MACE-MPA-0 (machine-learned potential) predicts that Mg$_2$ZnCd$_2$S$_2$Te$_3$ in No. 8 has a V/N of 29.9 A^3/atom.